DFT results

## MnAlGe (Cm)
r2SCAN meta-GGA results
quadrupole coupling size (Al): 2.85 MHz
highest NQR line (Al): 0.757 MHz
field gradient Vzz (Ge): 5.32 ×10²¹ V/m²
field gradient's asymmetry (Ge): 0.61
quadrupole coupling size (Ge): 25.2 MHz
highest NQR line (Ge): 4.07 MHz

## Ag2In2Se3Te (C2, monoclinic)
r2SCAN+rVV10 results
electron mass (normal to the bc plane): 0.066 m_e
electron mass (along b): 0.074 m_e
electron mass (along c): 0.082 m_e

## Cs2CoTiS4 (Fddd)
r2SCAN+rVV10 shifted to the HSE06 gap results
refractive index at 589 nm (along a): 2.33
refractive index at 589 nm (along b): 2.01
refractive index at 589 nm (along c): 1.99

## MgTaZn2 (P4/mmm, tetragonal)
r2SCAN meta-GGA results
mean Bader charge (Mg): 1.53 e
mean Bader charge (Ta): 0.54 e
mean Bader charge (Zn): -1.04 e

## IrSi2Ti8 (C2/m, monoclinic)
r2SCAN meta-GGA results
formation energy: -0.51 eV/atom

## HoRhZn (Pnma, orthorhombic)
r2SCAN meta-GGA results
absorption of a small sphere in water (400 to 700 nm): 14 μm²/μm³
absorption of a small sphere in water (700 to 1350 nm): 5.2 μm²/μm³

## AgAl2O6P (C2/c, monoclinic)
HSE06 hybrid DFT results
calculated least direct gap: 4.85 eV
calculated band gap with spin-orbit coupling: 4.61 eV

## BaGaPt2 (Pmmn, orthorhombic)
r2SCAN meta-GGA results
mean Bader charge (Ba): 1.33 e
mean Bader charge (Pt): -0.94 e
mean Bader charge (Ga): 0.55 e